Crystal, Space group, System, Functional, Remark, Result
second transition state in the aqueous cleavage of the Hf-N bond of HfF3-NHHf(OH)3 (a cluster model of the oxidised surface of a nitride of Hf) by HF with H3O⁺, -, "3 further explicit waters, etchant at 1 mol/L, its parts already together, a path on which the metal first binds the new group; at this point: Hf-N breaks", B3LYP-D4/C-PCM, -, Hf–N distance to the leaving group 3.165 Å; imaginary frequency magnitude 86 1/cm
interstitial H in amorphous Sn-Zn-O with an Sn/Zn atomic ratio of 1/2, -, "number of atoms: 154, sample index: 3", DD-PBE0 + transition-state theory with r²SCAN prefactors, "a learned potential made the glass; the activation energy is too high, to judge by measurements on In-Ga-Zn oxides", "lg(D / cm² s⁻¹) at 100 °C, Fermi level at EC, with trapping at charge -1 -20.8; lg(D / cm² s⁻¹) at 200 °C, Fermi level at EC, with trapping at charge -1 -16.6; lg(D / cm² s⁻¹) at 300 °C, Fermi level at EC, with trapping at charge -1 -13.8; lg(D / cm² s⁻¹) at 400 °C, Fermi level at EC, with trapping at charge -1 -11.9"
"In-Ga-Zn oxide (amorphous, 2:1:1 metal atomic ratio)", -, "In atom (bonded to 6 O; 3.20 Å from the defect) at interstitial H (charge +1; as a hydroxyl; nearest metals In at 2.5 Å, In at 2.5 Å, Ga at 2.5 Å, Ga at 2.5 Å and In at 2.9 Å)", HSE06 on r²SCAN geometries, "such values missed their lab check, which had only other elements; a learned potential made the glass; the sign means little, as η is near 1", C_Q(¹¹⁵In) 207 MHz
amorphous Ga-Zn oxide (Ga:Zn = 5:1), -, "Ga atom (bonded to 4 O; 3.91 Å from the defect) at an O vacancy (charge 0; the missing O was bonded to 3 Ga; nearest metals Ga at 1.6 Å, Ga at 1.7 Å, Ga at 2.1 Å, Zn at 2.8 Å and Ga at 3.0 Å)", DFT-r2SCAN, not checked against measurements; a learned potential made the glass; with the core hole its sign may differ, "initial-state gallium 1s core-electron binding energy minus its mean value in the film without defects -0.11 eV; initial-state contribution to the Ga 1s binding energy shift, referenced to the same atom with no defect present -0.12 eV"
amorphous Ga-Zn mixed oxide with a molar Ga-to-Zn ratio of 1:1, -, "O atom (bonded to 2 Ga and 2 Zn; 4.00 Å from the defect) at interstitial H (charge +1; as a hydroxyl; nearest metals Zn at 2.4 Å, Zn at 2.5 Å, Zn at 2.5 Å, Ga at 3.0 Å and Zn at 3.0 Å)", DFT-r2SCAN, "not checked against measurements; a learned potential made the glass; without the cell's charged background, about 0.2 eV higher per unit of positive charge; with the core hole its sign may differ", "initial-state oxygen 1s core-electron binding energy minus its mean value in the film without defects 0.53 eV; initial-state contribution to the O 1s binding energy shift, referenced to the same atom with no defect present 0.10 eV"
solid Co(C12H28NSi2)2 (C12H28NSi2 has SMILES CC(C)(C)C(=C[Si](C)(C)C)[N-][Si](C)(C)C), -, "molecular crystal, space group C2/c, 2 formula units per primitive cell", rev-vdW-DF2, -, density ρ 1.154 g cm⁻³; unique-axis cell parameter 11.558 Å
YF₃(010) surface with one added formula unit of YF₃, -, "added Y atom (originally bonded to 6 F) carrying 3 acac (the surface has 3 F fewer), lateral cell area of 1.66 nm²", r²SCAN+rVV10, -, Bader charge on Y 2.35 e; total Bader charge on the ligands -2.24 e; outward relaxation of the Y atom 0.26 Å; shortest surface bond of the Y atom 2.28 Å; number of unbroken bonds between the Y atom and the surface 3
antipolar orthorhombic (Pbca) ZrO2 with Ba on 6.25% of the cation sites and compensating vacancies on 3.12% of the O sites, -, "clamped to the polar phase's (111) plane at 0% biaxial strain, in its own lowest orientation, one quasi-random Zr30Ba2O62 cell", r²SCAN+rVV10, not checked against measurements, energy relative to the polar orthorhombic Pca2_1 film -21.6 meV per formula unit
reaction (CH3)2NNH2* → N(CH3)2* + NH2* on Ir(111) precovered with 1.9 (MeCp) per nm², -, simulation cell of 1.61 nm² in the surface plane, r²SCAN+rVV10//rev-vdW-DF2, the same calculation in rev-vdW-DF2 missed its lab check on clean surfaces' barriers, "forward barrier Ea,fwd, referenced to the adsorbed reactant 0.26 eV"
H-saturated Si(001)-(2×1) surface, -, "reaction GaCH3(g) + H* → GaH(CH3)* (insertion in a surface bond) at a surface Ge atom next to Ge, periodic cell with a 2.36 nm² cross section", RPBE//r²SCAN+rVV10, not checked against measurements, energy of adsorption of the unreacted species (exothermic taken as negative) -0.03 eV; product energy relative to the isolated reactants -0.85 eV
MgO₂Zn, No. 26, "Sb_Mg, atomically ordered alloy", DFT-HSE06, this charge state isn't settled, "closest antimony–oxygen distance, charge state +3 1.88 Å; Δr(Sb) from the lattice site, q = +3 0.05 Å; closest antimony–oxygen distance, charge state +1 2.00 Å; Δr(Sb) from the lattice site, q = +1 0.15 Å"
rearranged form of bare β-Si3N4(0001), -, "one impact of a neutral 25 eV Ar atom, incident along the normal, on a line that passes 0.67 Å from N 0.5 Å below the top and 1.64 Å from Si 0.9 Å below the top, slab at 0 K", r²SCAN molecular dynamics, "not checked against measurements; one trajectory, not a mean", exit energy of the reflected Ar 3.43 eV; E_out/Ein for reflected Ar 13.7 %; Ar reflection angle (from the surface normal) 27 degrees; angle between the incoming and outgoing velocity vectors of the reflected argon 153 degrees
gaseous NbCl5(thf), -, name: pentachloro(tetrahydrofuran)niobium, ωB97M-V//ωB97X-D3(BJ), -, Nb 4d character of the excess-electron orbital in the relaxed anion 68 %; Cl 3p character of the excess-electron orbital in the relaxed anion 26 %; excess-electron MO fraction outside the free atoms' occupied AO shells (optimized anion) 6 %; root-mean-square radius of the excess electron's orbital at the optimized anion geometry 1.7 Å
gas-phase dissociative electron attachment e⁻ + PMe2(NiPr2) → PMe(NiPr2)⁻ + CH3, -, -, r²SCAN-D4//ωB97X-D3(BJ), not checked against measurements, thermodynamic threshold energy at 0 K 2.19 eV
m-hafnium(IV) oxide, -, "Ca_Hf–N_O complex, charge +3, at a 3-fold site of O, C1 symmetry, atom: the defect's N, with 3 O and 3 Hf as neighbours", DFT-r2SCAN, the structure may be metastable in r2SCAN, Einstein wavenumber ν̃_E in the stiffest direction with the remaining atoms held fixed 855 1/cm; single-atom vibrational frequency along the axis of intermediate stiffness with all other atoms frozen 717 1/cm; lowest vibrational wavenumber from the single-atom partial Hessian (all other atoms frozen) 619 1/cm
free-standing (010) slab of polar orthorhombic (Pca21) ZrO₂ with 6 cation layers, -, "polar axis c, 2×1 cell, bare, doped with 1 La for Zr and 1 interstitial H per 54 Å² cell, dopants in the middle layers", PBEsol on r²SCAN+rVV10 geometries, not checked against measurements; the doped film is only metastable, ΔE_sol (host + hexagonal La₂O₃ + H₂O → doped host + monoclinic ZrO₂) -0.452 eV per La; vacuum-level step change abs(ΔE_vac(doped) − ΔE_vac(undoped)) 0.52 eV